* amorphous InGaZnO4 (a-InGaZnO4), O atom (bonded to 2 In and 2 Zn; 3.42 Å from the defect) at an O vacancy holding one H (charge +1; as H on metal; the missing O was bonded to 2 In and 1 Ga; nearest metals Ga at 1.9 Å, In at 2.1 Å, In at 2.7 Å, In at 3.5 Å and In at 3.6 Å): HSE06 on r2SCAN geometries (remark: such values missed their lab check; a learned potential made the glass) oxygen-17 quadrupolar coupling C_Q -3.59 MHz